DFT results

| Formula | Symmetry | System | Method | Remark | Result |
|---|---|---|---|---|---|
| WInO4 | P21/c | -2.4% uniaxial strain along [100] | r²SCAN | without LO-TO splitting | top optical phonon 751 cm-1 |
| Mn1 Ru1 Sn4 | I422 | - | r²SCAN | - | net moment 0.56 μB/atom |
| Ge1 Hf1 N1 Zr1 | P-6m2 | lattice parameters set to HfZrSnN values | GGA-PBEsol | - | density of states within about 0.2 eV of the Fermi level 0.391 states/eV per atom |
| Zn4SSe3 | P-4m2 | - | HSE | - | computed band gap 2.33 eV |
| NiAs-type TiSe | - | (11-20) biaxial strain, ε = +2% | HSE | - | density of states within about 0.2 eV of the Fermi level 0.299 states/eV per atom; energy relative to the unstrained cell 8.761 meV/atom; mean in-plane stress, positive in tension 4.734 GPa |
| K1 Mg4 Sb3 | R-3m | - | HSE | - | computed smallest direct gap 1.356 eV |
| Au1 Ca1 La1 Pd1 | Amm2 | - | r²SCAN | - | density 7.862 g/cm³; mean distance to the nearest neighbour 3.009 Å; lattice constant a 4.505 Å; lattice constant b 4.014 Å; lattice constant c 11.27 Å; mean distance from the Au site to its 9 nearest neighbours 3.082 Å |
| Co3 Ni2 Pt1 | P3m1 | - | r²SCAN | - | lattice constant a 2.567 Å; lattice constant c 12.31 Å; density 11.56 g/cm³; mean distance to the nearest neighbour 2.470 Å |
| As1 Bi3 Se2 Te4 | Cm | - | r²SCAN+D3(BJ) | - | energy of formation -0.25 eV/atom |
| GeSi13 | R3m | - | PET-OMat-S (machine-learned potential) | - | bulk modulus 85 GPa |
| Bi1 O6 Sb1 Sr2 | R-3 | - | mBJ | - | hole mass (harmonic mean over directions) 1.082 m_e |
| Cr2Mn3Al | P4/mmm | +1.5% biaxial strain in the (001) plane | MACE-MPA-0 (machine-learned potential) | - | volume 12.0 Å³/atom |
| Br2 I2 Sn1 | C2/c | 4.5 GPa | MGGAC | - | computed band gap 2.48 eV |
| Al1 Ga1 In3 Sb5 | Cm | - | GGA-PBEsol | - | elastic Debye temperature 218.5 K |
| Cs1 Li1 Na1 S4 Ta1 | I-4 | - | HSE | - | volume 28.1 Å³/atom |
| Mo2 Sb1 Ti1 | P42/mmc | - | optB88-vdW | - | density of states within about 0.2 eV of the Fermi level 0.546 states/eV per atom |